Calculated properties

According to PBEsol, Ga3Al5N3As5 (Cm) (+1.5% biaxial strain in the (100) plane) has a longest Ga bond length in the first coordination shell of 2.667 angstrom and a strain perpendicular to the (100) plane of -1.158 %.
According to r2SCAN, orthorhombic ordered In0.75Ga0.25Se (Cmmm, #65) has a longest Ga bond length in the first coordination shell of 2.963 angstrom.
According to PBEsol, monoclinic GaN3ScY (Cm, #8) (biaxial ε_∥ = -1%, (001) plane) has a longest Ga bond length in the first coordination shell of 2.389 angstrom and a strain perpendicular to the (001) plane of 0.581 %.
At the PBE level, orthorhombic ordered ScGa0.5Al0.5 (Cmmm, #65) (biaxial ε_∥ = +2.4%, (100) plane) shows a longest Ga bond length in the first coordination shell of 3.220 angstrom and a strain perpendicular to the (100) plane of -2.012 %.
According to PBEsol, orthorhombic AlCu2GaO4 (Pnnm, #58) has a longest Ga bond length in the first coordination shell of 1.994 angstrom.
At the PBE level, monoclinic AlAs2Ga2Sb (Cm, #8) (uniaxial [001] strain of -2.25%) shows a longest Ga bond length in the first coordination shell of 2.666 angstrom and an average lateral strain of 0.719 %.
According to r2SCAN, monoclinic Cu2GaInO4 (C2/m, #12) (uniaxial [001] strain of +2%) has a longest Ga bond length in the first coordination shell of 2.030 angstrom and an average lateral strain of -0.488 %.
According to PBE, PtRu2GaAl2 (Cmmm) (at 5 GPa) has a longest Ga bond length in the first coordination shell of 2.608 angstrom and a relative change in volume ΔV/V_0 of -2.325 %.
At the PBEsol level, GaAlO3 (Cm) (+1.5% uniaxial strain along [001]) shows a longest Ga bond length in the first coordination shell of 2.053 angstrom and an average lateral strain of -0.500 %.
At the PBEsol level, monoclinic Al2AsGa2P3 (Pm, #6) (uniaxial [100] strain of -0.8%) shows a longest Ga bond length in the first coordination shell of 2.435 angstrom and an average lateral strain of 0.157 %.
According to PBE+D3(BJ), monoclinic GaNbS4 (P2/m, #10) (biaxial ε_∥ = -1.5%, (100) plane) has a longest Ga bond length in the first coordination shell of 2.622 angstrom and a strain perpendicular to the (100) plane of 0.811 %.
At the PBEsol level, orthorhombic GaLaO3 (Imma, #74) (biaxial ε_∥ = -0.8%, (010) plane) shows a longest Ga bond length in the first coordination shell of 1.994 angstrom and a strain perpendicular to the (010) plane of 0.736 %.
At the PBE level, monoclinic ordered Sc0.8Ga0.2N (C2/m, #12) (biaxial ε_∥ = -1%, (100) plane) shows a longest Ga bond length in the first coordination shell of 2.278 angstrom and a strain perpendicular to the (100) plane of 0.608 %.
According to PBE, orthorhombic FeGa4La2Ni (Amm2, #38) (biaxial ε_∥ = +3.6%, (001) plane) has a longest Ga bond length in the first coordination shell of 2.642 angstrom and a strain perpendicular to the (001) plane of -2.202 %.
According to r2SCAN, YSc4GaN6 (Cmmm) (-1.6% biaxial strain in the (010) plane) has a longest Ga bond length in the first coordination shell of 2.255 angstrom and a strain perpendicular to the (010) plane of 1.089 %.
At the PBEsol level, orthorhombic ordered Ga0.125Al0.875N (Pmm2, #25) (uniaxial [001] strain of +1%) shows a longest Ga bond length in the first coordination shell of 1.948 angstrom and an average lateral strain of -0.350 %.
At the PBE level, monoclinic AlGaO6Sc2 (Cm, #8) (biaxial ε_∥ = -1.2%, (010) plane) shows a longest Ga bond length in the first coordination shell of 1.932 angstrom and a strain perpendicular to the (010) plane of 0.660 %.
According to PBE, monoclinic ordered In0.25Ga0.75N (Pm, #6) (uniaxial [010] strain of +2%) has a longest Ga bond length in the first coordination shell of 2.031 angstrom and an average lateral strain of -0.485 %.
According to rVV10, monoclinic B2GaN2Sb (Cm, #8) (at 8 GPa) has a longest Ga bond length in the first coordination shell of 2.029 angstrom and a relative change in volume ΔV/V_0 of -24.34 %.
At the PBEsol level, monoclinic AlGa4InN6 (Cm, #8) (biaxial ε_∥ = -2%, (010) plane) shows a longest Ga bond length in the first coordination shell of 1.978 angstrom and a strain perpendicular to the (010) plane of 1.504 %.
According to LDA, orthorhombic Ba2GaTe5Y (Cmc2_1, #36) (uniaxial [001] strain of -1.2%) has a longest Ga bond length in the first coordination shell of 2.706 angstrom and an average lateral strain of 0.453 %.
According to r2SCAN, orthorhombic CoGa4Th (Cmcm, #63) (uniaxial [001] strain of -4.5%) has a longest Ga bond length in the first coordination shell of 3.192 angstrom and an average lateral strain of 1.515 %.
At the PBEsol level, orthorhombic As7Ga4In4Sb (Amm2, #38) (uniaxial [100] strain of -0.8%) shows a longest Ga bond length in the first coordination shell of 2.599 angstrom and an average lateral strain of 0.216 %.
According to PBE, monoclinic Al2AsGaP2 (Cm, #8) (biaxial ε_∥ = +1%, (001) plane) has a longest Ga bond length in the first coordination shell of 2.478 angstrom and a strain perpendicular to the (001) plane of -0.419 %.